{"compound": "L12 Pd₃Fe (111) surface", "system": "8.8 Å thick film", "method": "DFT (PBEsol)", "work function [eV]": 5.1}
{"compound": "Ti4NbN5", "space_group": "R-3m", "system": "O substituting for N (site 2 of 3), 20% O", "method": "DFT (PBE)", "DOS near EF (about ±0.4 eV) [states/eV per atom]": 0.481}
{"compound": "tantalum niobium nitride (TaNb₃N₄)", "space_group": "Imm2", "system": "(100) slab, 7.4 Å thick film", "method": "DFT (PBE)", "DOS near EF (about ±0.2 eV) [states/eV per atom]": 0.504}
{"compound": "magnesium oxide (MgO)", "system": "(110) slab, 4.5 Å thick film", "method": "DFT-LDA", "valence band maximum below the vacuum level [eV]": 4.4, "lab value": "MgO (Fm-3m): ionisation energy 9.1 eV (UPS)"}
{"compound": "Si", "method": "HSE06 hybrid DFT", "theoretical energy gap [eV]": 1.2, "lab value": "band gap 1.12 eV (adamantine, 300 K)"}
{"compound": "Cu₂CdSn intermetallic", "space_group": "P-6m2", "method": "PET-MAD-S 1.6 (machine-learned potential)", "average volume per atom [Å3/atom]": 18}
{"compound": "Ce3ZrO8", "space_group": "Pm-3m", "method": "DFT (PBEsol)", "mh* (harmonic average over directions) [m_e]": 2.287, "modulus of rigidity (Hill average) [GPa]": 84.28, "Young's modulus (Voigt–Reuss–Hill average) [GPa]": 222.5, "highest zone-center phonon frequency of the computed cell [1/cm]": 601.3, "Poisson's ratio νH in the Hill approximation": 0.320, "aggregate compressional wave velocity VP [km/s]": 6.712}
{"compound": "TiSTe", "space_group": "P3m1", "method": "DFT-LDA", "DOS near EF (about ±0.2 eV) [states/eV per atom]": 0.448, "average Fermi velocity [10⁵ m/s]": 3.191}